Calculated properties

Formula	Space group	System	Theory	Remark	Result
CH2OH* → HCHO* + H* on Co(0001)	-	-	optB88-vdW//rev-vdW-DF2	the same calculation in rev-vdW-DF2 missed its lab check	energy barrier for the surface reaction from the adsorbed initial state 0.71 eV
trinickel aluminide	Pm-3m, cubic	migration of the oxygen interstitial, under 1 bar each of H2O and H2, as if the solution stayed dilute and no compound formed	RPBE + harmonic transition-state theory on rescaled r²SCAN geometries and vibrations	not checked against measurements; run without spin, though r2SCAN would give the crystal moments	log10 P (permeability in atoms/m/s, T = 100 °C) -19.3; log10 P (permeability in atoms/m/s, T = 400 °C) -1.7; log10 P (permeability in atoms/m/s, T = 800 °C) 6.7
a-SiO2 (4.1 OH/nm²)	-	reaction [C2H3O2]* + RuCp2 → C5H5* + [C2H3O2]Ru(C5H5) (RuCp2 = bis(cyclopentadienyl)ruthenium) at a full inhibitor layer of acetic acid (bound by AcOH + OH* → C2H3O2* + H2O; 3.4 per nm²), 1.45 nm² cell	ωB97M-V//r²SCAN+rVV10	not checked against measurements; one patch of a glass that a learned potential made; the separated products may be too high; the slab has a lower form	overall energy change of reaction from isolated reactants to isolated products 2.74 eV
a-InGaZnO4	-	O atom (bonded to 2 In and 2 Ga; 3.09 Å from the defect) at an O vacancy holding one H (charge +1; as H on metal; the missing O was bonded to 3 In and 1 Zn; nearest metals In at 2.1 Å, In at 2.3 Å, In at 2.4 Å, Zn at 2.4 Å and Zn at 3.0 Å)	DFT (r2SCAN)	such values missed their lab check; a learned potential made the glass; the sign means little, as η is near 1	NQCC C_Q for ¹⁷O 1.88 MHz; EFG asymmetry parameter η 0.92
aqueous cleavage of the Si-N bond of Si(OSi(OH)3)(OH)2-NHSiH3 (a cluster model of nitride with silica on it) by water	-	3 further explicit waters, in pure water, an alternative to the lowest path found, associative path	ωB97M-V/C-PCM//B3LYP-D4	this method missed its lab check; ωB97M-V's Si-N barriers are far below those from measured etch rates	Gibbs energy of activation at 25 °C taken as the largest increase from the reactants or any preceding minimum 84.9 kJ/mol
anatase TiO2(001) ALD starting surface with 4.7 terminal hydroxyls (OH) per nm²	-	reaction O-H* + O-TiCl3* → (O)2TiCl2* + HCl (later ligand exchange; following O-H* + TiCl4 → O-TiCl3* + HCl; the grafted Ti is bonded to one O and one OH of the surface), 1.28 nm² cell	transition-state theory on ωB97M-V//r²SCAN+rVV10	r2SCAN+rVV10 missed its lab check on barriers	log10(k/s⁻¹) at 100 °C 5.5; log10(k/s⁻¹) at 200 °C 7.1; log10(k/s⁻¹) at 300 °C 8.1; log10(k/s⁻¹) at 400 °C 8.8
Co substituting for Al at the (211) twin boundary in θ-CuAl2	-	1.36 solute atoms per nm²	DFT (PBEsol)	may include another fault beside the boundary; the functionals differ on the solute's moment	magnetic moment of the Co solute 0.00 μB
bare RuAl(110)	-	Cl atom (bonded to W) of intact adsorbed WCl5, coverage 1.00 per nm²	r²SCAN ΔSCF on r²SCAN+rVV10 geometries	its lab check passed, but had no case like this; at best metastable, as a reacted form is lower; a charge-transfer final state, so the main line may lie higher; may include a change of magnetic state	Cl 2p3/2 binding energy (referenced to the Fermi level, calibrated to one measured line) 197.38 eV
Al1 Hf1	Cmcm, orthorhombic	Al on Hf's site paired with one Hf vacancy	r²SCAN + transition-state theory with r²SCAN vibrations	this method missed its lab check on diffusion in compounds; its lowest form is Al vacancy plus 2 × Al on Hf's site; a lower path may exist	base-10 logarithm of the b-axis defect diffusivity in cm²/s at 300 °C -21.5
HF adsorbed on fluorinated hexagonal La2O3(0001), with 15.0 F per nm²	-	coverage 0.83 per nm², intact	HSE06-D3//r²SCAN+rVV10	not checked against measurements; one of several forms of this termination; the surface is metastable, as it has a lower form	adsorption energy (negative if bound) -0.58 eV
reaction Ru(acac)2(CO)2(g) → Ru(s) + Hacac(g) + 3 CH2CO(g) + CO(g)	-	Hacac: acetylacetone (enol), acac: acetylacetonate	r²SCAN+rVV10//rev-vdW-DF2	this method missed its lab check, putting depositions too far uphill	E_elec(products) − E_elec(reactants) 5.76 eV; reaction free energy at 200 °C with each gas at 1 bar 2.13 eV; reaction free energy at 300 °C with each gas at 1 bar 1.46 eV; reaction free energy at 400 °C with each gas at 1 bar 0.80 eV
bixbyite indium sesquioxide	Ia-3, cubic	O_i defect, charge -1, spin 1/2, about C1 symmetry, nucleus: O with 4 In at 2.15 to 2.43 Å and 1 O at 2.23 Å, part of the defect and with the most spin	DD-PBE0 on HSE06 geometries	this charge is never the stable one	isotropic part of the ¹⁷O hyperfine tensor -38.8 MHz; ¹⁷O anisotropic hfi parameter (A∥ − a)/2 -103 MHz; ¹⁷O quadrupole coupling constant -12.2 MHz; Voronoi atomic spin population ρ 0.658 electrons
borophosphosilicate glass with three B and two P to 14 Si (modelled as Si28B6P4O75)	-	reaction P=O + NH3 → P(NH2)-OH of one molecule with one P=O bond, at one 1.45 Å bond picked for a low transition state, with the attacked P bonded to O at 1.45, O at 1.56, O at 1.57 and O at 1.58 Å, and the double bond's O to P at 1.45 Å, the 1st of 2 such	rev-vdW-DF2 on r²SCAN+rVV10 geometries	not checked against measurements; the glass is a bond-switching model	pre-reactive complex energy relative to the separated reactants (free molecule and empty glass) -0.47 eV
an isolated pair of neutral Fe and Pd atoms	-	lowest electronic state found, spin-unrestricted	scalar-relativistic r²SCAN	-	twice the total spin projection (2S_z) at 0.7 Å 2; twice the total spin projection (2S_z) at 0.8 Å 2; twice the total spin projection (2S_z) at 0.9 Å 2; twice the total spin projection (2S_z) at 1 Å 2; twice the total spin projection (2S_z) at 1.1 Å 2; twice the total spin projection (2S_z) at 1.2 Å 2
N on O's site in amorphous In-Ga-Zn oxide (In:Ga:Zn = 4:1:1)	-	at an O site originally bonded to In at 2.14 Å, In at 2.18 Å, In at 2.24 Å, In at 2.40 Å, Fermi level at the conduction band minimum, against ½N2 and ½O2	DD-PBE0	a learned potential made the glass; not checked against measurements, and a related check on crystals missed; one site in one model	ΔE_f (charge +1) 5.76 eV; ΔE_f (charge -1) 3.91 eV
perovskite SrTiO3 with 1 Mg for Ti and 2 Nb for Ti in 8 formula units	-	lowest arrangement found, stress-free, space group P1	r²SCAN+rVV10	not checked against measurements; its symmetry isn't settled	oxygen character of the valence-band-edge states 0.96; titanium character of the conduction-band-edge states 0.72; niobium character of the conduction-band-edge states 0.20; oxygen character of the conduction-band-edge states 0.07
HfZrO4	Pc	W on Hf's site, net spin 3 μB at charge -1 and 2 μB at charge -2	HSE06 + one-dimensional multiphonon theory	one charge is never the lowest (negative U); from an extrapolated curve; such values missed their lab check badly, and real capture can be far faster	direct nonradiative multiphonon electron capture cross section at room temperature, initial charge state -1 2.9e-17 cm²; direct nonradiative multiphonon electron capture cross section at T = 150 K, initial charge state -1 4.4e-18 cm²; direct nonradiative multiphonon electron capture cross section at T = 450 K, initial charge state -1 7.1e-17 cm²; direct multiphonon electron capture coefficient at room temperature for the defect in charge state -1 2.6e-10 cm³/s; apparent activation energy for thermally activated electron capture, from σ_n(T) near 300 K, capture at charge -1 0.06 eV
neutral Cr atom interacting with a neutral Y atom in vacuum	-	lowest electronic state found, classical scattering by the repulsive part of the potential, by centre-of-mass energy	scalar-relativistic ωB97M-V	not checked against measurements	σ_MT(E = 100 eV) 3.76 Å²; σ_MT(E = 300 eV) 2.39 Å²; σ_MT(E = 1000 eV) 1.32 Å²; σ_MT(E = 3000 eV) 0.662 Å²
alpha-AlF3	R-3c	Be on Al's site	DD-RSH-CAM	a lower state may be missing; the host's gap may be too wide; this method missed its lab check	(3+/1+) defect level above the top of the valence band 2.81 eV; (3+/1+) defect level below the bottom of the conduction band 12.71 eV; (1+/0) defect level above the top of the valence band 4.52 eV; donor ionization energy (1+/0) 10.99 eV; acceptor ionization energy (0/1-) 5.26 eV; (0/1-) defect level below the bottom of the conduction band 10.26 eV
a-Ta2O5 (4.7 OH/nm²)	-	MoCl5 adsorbed on a full inhibitor layer of butylphosphonic acid (bound by BuPO3H2 + OH* → PC4H10O3* + H2O; 4.7 per nm²), 1.27 nm² cell, gas at 10 Pa	transition-state theory on HSE06-D3(BJ)//r²SCAN+rVV10	not checked against measurements; one patch of a glass that a learned potential made; the slab has a lower form; with estimated vibrations	log₁₀ of the equilibrium fractional surface coverage of the undissociated molecule at 400 °C, reactions excluded -8.2
a 6-atom Rh cluster on monolayer 1T-SnS2	-	unreacted with the surface	HSE06+D3(BJ)//r²SCAN+rVV10	the same calculation in r2SCAN+rVV10 missed its lab check; a larger cell may hold a lower, longer shape; rests on an intact structure that is metastable against reacting with the surface; the flat form isn't level	energy of the heaped or upright form less the flat-lying form -0.47 eV
noncrystalline Si3N4 having NH2 at 4.3 per nm² and NH at 4.3 per nm², plus the surface species produced by Mo(cht)(CO)3 → Mo(cht)(CO)2* + CO	-	H2 adsorbed, 1.16 nm² cell	r²SCAN+rVV10	not checked against measurements; one patch of a glass that a learned potential made; the slab has a lower form	ΔE_ads for the molecularly adsorbed state (negative = stable) -0.08 eV
Pt(111) with 3.7 F per nm² on its terrace	-	etch step *PtF + *F → PtF2(g) (the Pt is an adatom, and takes F from the terrace), 1.07 nm² cell	RPBE//r²SCAN+rVV10	not checked against measurements; its electronic state is in doubt; the open-shell product is less sure; the product is barely a minimum	energy to desorb the gaseous product 1.18 eV
otherwise clean Si(001)-2×1	-	reaction H* + H* → H2(g) (recombinative desorption) at neighbouring atoms of two dimers in one row (Ge-H and Ge-H), 2.36 nm² cell	r²SCAN+rVV10	this method missed its lab check on barriers; a state with two lone dangling bonds may have a lower, spin-polarized form	energy barrier 1.64 eV; E_a,rev (from adsorbed products) 0.49 eV
wet-etch step in which aqueous OH⁻ breaks the Si-N bond of the SiCN cluster model Si(OH)3-NHCH3	-	3 further explicit waters, etchant at 1 mol/L, associative path	ωB97M-V/C-PCM//B3LYP-D4	this method missed its lab check; ωB97M-V's Si-N barriers are far below those from measured etch rates	Gibbs energy of activation at 25 °C taken as the largest increase from the reactants or any preceding minimum 50.1 kJ/mol; decadic logarithm of the Eyring–Polanyi rate per bond in s⁻¹ at 25 °C with etchant at 1 mol dm⁻³ 4.0
an intermediate of the gas-phase silylation Ir(acac)(CO)2 + Si2H6 → Ir(SiH3)(CO)2 + SiH3OC(CH3)(CHC(CH3)(O))	-	singlet, whose only reacting bonds are the old Ir-O and the new Ir-Si; acac: acetylacetonate	ωB97M-V//ωB97X-D3(BJ)	not checked against measurements	enthalpy minus the summed enthalpies of the isolated reactants, all at 298 K -80.2 kJ/mol
neutral Cl atom interacting with a neutral Ga atom in vacuum	-	lowest electronic state found, spin-unrestricted	scalar-relativistic r²SCAN	-	twice the total spin projection (2S_z) at 0.2 Å 2; twice the total spin projection (2S_z) at 0.25 Å 0.00; twice the total spin projection (2S_z) at 0.3 Å 0.00; twice the total spin projection (2S_z) at 0.35 Å 0.00; twice the total spin projection (2S_z) at 0.4 Å 2; twice the total spin projection (2S_z) at 0.45 Å 2
ionizing electron–C2H5F collision in the gas phase that yields the CH2F cation, a neutral CH3 fragment and 2 free electrons	-	parent molecule: fluoroethane	ωB97M-V//ωB97X-D3(BJ)	-	0 K thermochemical threshold energy 12.89 eV
reaction Al(CH3CH(CH3)O)(N(CH3)2)* → Al(N(CH3)2)* + CH3CH(CH3)O* on Al-terminated Al3Ti(110)	-	-	harmonic transition-state theory on RPBE//rev-vdW-DF2	-	log10 of the rate constant of the forward reaction in s⁻¹ at 200 °C 1.4; log10 of the rate constant of the forward reaction in s⁻¹ at 300 °C 3.4; log10 of the rate constant of the forward reaction in s⁻¹ at 400 °C 4.8; log₁₀(k_−1/s⁻¹), reverse step, per site with θ = 1 for each reacting adsorbate, T = 300 °C 9.1
tetragonal zirconium oxide	-	As_Zr defect	r²SCAN with HSE06 band edges	the host's gap may be too narrow; this method missed its lab check	(1+/1-) defect level above the top of the valence band 3.39 eV; (1+/1-) defect level below the bottom of the conduction band 2.32 eV
neutral Ne atom interacting with a neutral Zr atom in vacuum	-	lowest electronic state found, spin-unrestricted	scalar-relativistic MP2	unlike r2SCAN's	twice the total spin projection (2S_z) at 2.2 Å 2; twice the total spin projection (2S_z) at 2.4 Å 2; twice the total spin projection (2S_z) at 2.6 Å 2; twice the total spin projection (2S_z) at 2.8 Å 2
δ′-Al3Li	Pm-3m, cubic	-	DFT (PBEsol)	not checked against measurements	spin-summed Fermi surface area 38.4 Å⁻²; mean Fermi velocity v_F 12.4 ×10⁵ m/s; DOS at E_F 0.321 states/(eV atom)